Calculated properties

A neutral iron vacancy (next to 2 Co, 4 Fe, 2 Mn and 4 Ni) in intermetallic MnFe4CoNi2 (#10) (32-atom cell) was studied in r²SCAN, where its density of states within about 0.4 eV of the Fermi level equals 0.853 states/eV per atom, its spin polarisation near the Fermi level equals -55.53 %, its net spin moment of the cell equals 65.54 μB and its largest spin moment on one atom equals 3.152 μB. A neutral indium vacancy in intermetallic ZrAuInSn (#47) (32-atom cell) was studied in HISS, where its density of states within about 0.4 eV of the Fermi level equals 0.320 states/eV per atom. CdMg2S2Te (#8) was studied in r²SCAN, where its density of states within about 0.4 eV of the Fermi level equals 0.066 states/eV per atom. A zinc-on-magnesium substitution in intermetallic Mg2ScPd (#63) (1 in 12) was studied in GGA-PBEsol, where its density of states within about 0.4 eV of the Fermi level equals 0.627 states/eV per atom. Within r2SCAN+SOC, intermetallic Ba3Pd4Zn4 (#217) is found to have a density of states within about 0.4 eV of the Fermi level of 0.532 states/eV per atom. ordered Sr0.5Ca0.5Bi3 (#123) was studied in r2SCAN+SOC, where its density of states within about 0.4 eV of the Fermi level equals 0.540 states/eV per atom. Within AM05, gold tin antimonide (AuSnSb) (#156) is found to have a density of states within about 0.4 eV of the Fermi level of 0.478 states/eV per atom. A neutral Cr vacancy in Nb2Cr3Si (R-3m) (24-atom cell) was studied in r2SCAN-L, where its density of states within about 0.4 eV of the Fermi level equals 0.807 states/eV per atom. A neutral germanium-on-iron antisite defect (site 2 of 2) in iron aluminum germanide (Fe6AlGe) (#187) (24-atom cell) was studied in GGA-PBEsol, where its density of states within about 0.4 eV of the Fermi level equals 0.897 states/eV per atom, its spin polarisation near the Fermi level equals -27.65 %, its net spin moment of the cell equals 32.96 μB and its largest spin moment on one atom equals 2.080 μB. A magnesium-on-titanium substitution in ordered Zr0.5Ti0.5Fe (#123) (1 in 8) was studied in HSE06, where its density of states within about 0.4 eV of the Fermi level equals 0.167 states/eV per atom. A tin-on-nickel substitution in potassium sodium nickel oxide (KNa2NiO2) (#139) (1 in 5) was studied in GGA-PBEsol, where its density of states within about 0.4 eV of the Fermi level equals 0.417 states/eV per atom, its spin polarisation near the Fermi level equals -79.43 % and its largest spin moment on one atom equals 0.806 μB. Gd substituting for Ta in 2H-TaS2 (P63/mmc) (25% Gd) was studied in r2SCAN+D3(BJ), where its density of states within about 0.4 eV of the Fermi level equals 0.482 states/eV per atom, its spin polarisation near the Fermi level equals 42.42 %, its net spin moment of the cell equals 3.959 μB and its largest spin moment on one atom equals 6.956 μB. A neutral aluminum-on-platinum antisite defect (next to 1 Al, 2 Ge, 4 Pt and 4 Sc) in scandium platinum aluminum germanide (Sc2Pt4AlGe) (#38) (24-atom cell) was studied in r²SCAN, where its density of states within about 0.4 eV of the Fermi level equals 0.326 states/eV per atom. A copper-on-nickel substitution in intermetallic Ta2NiAl3 (#166) (1 in 4) was studied in GGA-PBEsol, where its density of states within about 0.4 eV of the Fermi level equals 0.496 states/eV per atom. A tellurium-on-boron substitution in vanadium boride (VB2) (#164) (1 in 36) was studied in optB88-vdW, where its density of states within about 0.4 eV of the Fermi level equals 0.487 states/eV per atom. A neutral zinc-on-cobalt antisite defect in intermetallic Sc4CoZnGa2 (#166) (32-atom cell) was studied in r2SCAN+rVV10, where its density of states within about 0.4 eV of the Fermi level equals 0.467 states/eV per atom, its spin polarisation near the Fermi level equals 4.20 %, its net spin moment of the cell equals 1.33 μB and its largest spin moment on one atom equals 1.656 μB. Within r²SCAN, a lithium-on-zinc substitution in intermetallic Sc2ZnAl3 (#25) (25% Li) is found to have a density of states within about 0.4 eV of the Fermi level of 0.504 states/eV per atom. Within GFN1-xTB (tight binding), platinum selenide (PtSe) (#225) is found to have a density of states within about 0.4 eV of the Fermi level of 0.615 states/eV per atom, an elastic constant C11 of 235.4 GPa, an elastic constant C12 of 91.05 GPa and an elastic constant C44 of -7.01 GPa. A neutral titanium vacancy in intermetallic Ti2TaMo2 (#166) (35-atom cell) was studied in GGA-PBEsol, where its density of states within about 0.4 eV of the Fermi level equals 1.105 states/eV per atom. A neutral platinum-on-tin antisite defect in intermetallic NbPt6Sn (#123) (32-atom cell) was studied in r²SCAN, where its density of states within about 0.4 eV of the Fermi level equals 0.511 states/eV per atom. Ga substituting for Ti in ZrTiTe4 (P2/m) (1 in 4) was studied in LDA, where its density of states within about 0.4 eV of the Fermi level equals 0.449 states/eV per atom. Within r²SCAN, Ni substituting for V in Mg2VO4 (Fd-3m) (1 in 4) is found to have a density of states within about 0.4 eV of the Fermi level of 0.258 states/eV per atom, a spin polarisation near the Fermi level of 14.70 %, a net spin moment of the cell of 4.429 μB and a largest spin moment on one atom of 1.905 μB. The neutral lithium interstitial in Al4N2PAs (#156) (32-atom cell) was studied in rev-vdW-DF2, where its density of states within about 0.4 eV of the Fermi level equals 0.126 states/eV per atom. Within r2SCAN+SOC, a neutral molybdenum vacancy (site 3 of 5) in intermetallic WMo14Al (#123) (32-atom cell) is found to have a density of states within about 0.4 eV of the Fermi level of 0.676 states/eV per atom.